Calculations on the metal atom (of those within 4 Å) whose 1s level changes most at an O vacancy (charge +2) in InGaZnO₄ quenched into the amorphous state at 3 K ps⁻¹ with HSE06 ΔSCF on r2SCAN geometries (remark: not checked against measurements; a learned potential made the glass; without the cell's charged background, about 0.2 eV higher per unit of positive charge; some sites include a lasting rearrangement of the glass) yield a mean In 3d core-level binding-energy shift over 11 In sites (relative to the In mean in the defect-free film) of 0.35 eV, a minimum In 3d core-level binding-energy shift over 11 In sites (relative to the In mean in the defect-free film) of 0.01 eV, an In 3d core-level binding energy shift relative to the In average in the defect-free film (maximum over 11 sites where the atom is In) of 1.03 eV, a mean In 3d core-level binding-energy shift over the 3 sites bonded to 4 O (relative to the In mean in the defect-free film) of 0.56 eV, a mean In 3d core-level binding-energy shift over the 6 sites bonded to 5 O (relative to the In mean in the defect-free film) of 0.24 eV and a mean Zn 2p core-level binding-energy shift over 11 Zn sites (relative to the Zn mean in the defect-free film) of 0.77 eV.
Calculations on Br on O's site in bixbyite In2O3 [Ia-3] (charge +3, atom: In with 4 O at 2.04 to 2.11 Å and 1 Br at 2.57 Å, 2.6 Å from the defect) with HSE06 ΔSCF on r2SCAN geometries (remark: such values missed their lab check, which had only other elements) yield an In 3d binding energy shift with respect to the corresponding site in the pristine bulk of 1.71 eV and an In 3d binding energy minus its site-averaged value in the defect-free lattice of 1.72 eV.
With LAK ΔSCF on r2SCAN geometries, we obtain for an In atom (with a share of the trapped electrons; neighbours O at 2.13, 2.14 and 2.25 Å; nearest metal In at 2.82 Å; 4.56 Å from the defect) at interstitial H (charge -1; as a hydroxyl; nearest metals Zn at 2.4 Å, Ga at 2.5 Å, In at 2.7 Å, In at 2.7 Å and In at 2.7 Å) in a-In–Ga–Zn–O with cation ratio In:Ga:Zn = 2:1:3 (remark: not checked against measurements; a learned potential made the glass; metals trap two of the electrons, and in HSE06 such forms are almost never as stable as charge +1; includes a lasting rearrangement of the glass; without the cell's charged background, about 0.2 eV higher per unit of positive charge) an EB(In 3d) − ⟨EB(In 3d, defect-free film)⟩ of 0.16 eV.
With r2SCAN ΔSCF on HSE06 geometries, we obtain for an In atom (bonded to 6 O at 2.10 to 2.37 Å; 2.9 Å from the defect's centre; 0.6 Å into the amorphous Al2O3 from the interface) at an O vacancy with added N (charge +2; spin moment 1 μB; 2.5 Å into the amorphous Al2O3 from the interface) in a stack of a-Al₂O₃ on a-InGaZnO₄ (remark: atoms' shifts narrowly missed their lab check; one small model of the interface; the mean of any spin-split line; includes a wider rearrangement of the stack; atoms move off their sites) an In 3d chemical shift relative to the same atom in the absence of the defect of 0.73 eV.
Calculations on a metal with a share of the trapped electrons at an O vacancy (charge 0) in amorphous In-Ga-Zn oxide (In:Ga:Zn = 3:1:1) with HSE06 ΔSCF on r2SCAN geometries (remark: not checked against measurements; a learned potential made the glass; some sites may ionize in a larger cell; some sites include a lasting rearrangement of the glass) yield a mean In 3d core-level binding-energy shift over 20 In sites (relative to the In mean in the defect-free film) of -0.33 eV, a minimum In 3d core-level binding-energy shift over 20 In sites (relative to the In mean in the defect-free film) of -0.93 eV, an In 3d core-level binding energy shift relative to the In average in the defect-free film (maximum over 20 sites where the atom is In) of 0.06 eV, an intersite spread in the chemical shift of the In 3d photoelectron binding energy (1σ, restricted to the 20 sites where that atom is In) of 0.29 eV, a mean In 3d core-level binding-energy shift over the 15 sites bonded to 4 O (relative to the In mean in the defect-free film) of -0.32 eV and a mean In 3d core-level binding-energy shift over the 3 sites bonded to 5 O (relative to the In mean in the defect-free film) of -0.55 eV.
Calculations on an In atom (with a share of the trapped electrons; neighbours O at 2.05, 2.12 and 2.13 Å; nearest metal In at 2.84 Å; 2.87 Å from the defect) at interstitial H (charge -1; as a hydroxyl; nearest metals In at 2.6 Å, In at 2.7 Å, In at 2.8 Å, In at 2.9 Å and In at 3.1 Å) in amorphous In-Ga-O with In:Ga = 3:1 with r2SCAN ΔSCF (remark: not checked against measurements; a learned potential made the glass; it may ionize in a larger cell; metals trap two of the electrons, and in HSE06 such forms are almost never as stable as charge +1; without the cell's charged background, about 0.2 eV higher per unit of positive charge) yield an EB(In 3d) − ⟨EB(In 3d, defect-free film)⟩ of -0.54 eV.
With LAK ΔSCF on r2SCAN geometries, we obtain for an In atom (with a share of the trapped electrons; neighbours O at 2.07, 2.10 and 2.11 Å; nearest metal In at 2.86 Å; 4.0 Å from the defect) at an O vacancy holding one H (charge -1; as H on metal; the missing O was bonded to 1 In and 2 Ga; nearest metals Ga at 1.9 Å, In at 2.0 Å, Ga at 2.7 Å, Zn at 3.1 Å and Zn at 3.3 Å) in a-In–Ga–Zn–O with cation ratio In:Ga:Zn = 2:1:1 (remark: not checked against measurements; a learned potential made the glass; it may ionize in a larger cell; metals trap two of the electrons, and in HSE06 such forms are almost never as stable as charge +1; without the cell's charged background, about 0.2 eV higher per unit of positive charge) an EB(In 3d) − ⟨EB(In 3d, defect-free film)⟩ of -0.56 eV.
With LAK ΔSCF on r2SCAN geometries, we obtain for an In atom (neighbours O at 2.02, 2.03 and 2.06 Å; H at 1.79 Å; nearest metal Ga at 3.37 Å; 1.79 Å from the defect) at an O vacancy holding one H (charge +1; as H on metal; the missing O was bonded to 3 In; nearest metals In at 1.8 Å, In at 2.2 Å, In at 2.3 Å, In at 3.2 Å and In at 3.6 Å) in a-In–Ga–Zn–O with cation ratio In:Ga:Zn = 10:1:1 (remark: not checked against measurements; a learned potential made the glass; without the cell's charged background, about 0.2 eV higher per unit of positive charge) an EB(In 3d) − ⟨EB(In 3d, defect-free film)⟩ of 0.58 eV.
With LAK ΔSCF on r2SCAN geometries, we obtain for a metal with a share of the trapped electrons at interstitial H (charge -1; with two electrons trapped on metals) in a-In–Ga–Zn–O with cation ratio In:Ga:Zn = 4:1:1 (remark: not checked against measurements; a learned potential made the glass; without the cell's charged background, about 0.2 eV higher per unit of positive charge; some sites may ionize in a larger cell; some sites aren't minima in HSE06; most sites include a lasting rearrangement of the glass; most sites are probably less stable than at charge +1) a mean In 3d core-level binding-energy shift over 23 In sites (relative to the In mean in the defect-free film) of -0.36 eV, a minimum In 3d core-level binding-energy shift over 23 In sites (relative to the In mean in the defect-free film) of -0.77 eV, an In 3d core-level binding energy shift relative to the In average in the defect-free film (maximum over 23 sites where the atom is In) of 0.18 eV, a mean In 3d core-level binding-energy shift over the 4 sites bonded to 3 O (relative to the In mean in the defect-free film) of -0.18 eV, a mean In 3d core-level binding-energy shift over the 15 sites bonded to 4 O (relative to the In mean in the defect-free film) of -0.40 eV and a mean In 3d core-level binding-energy shift over the 4 sites bonded to 5 O (relative to the In mean in the defect-free film) of -0.38 eV.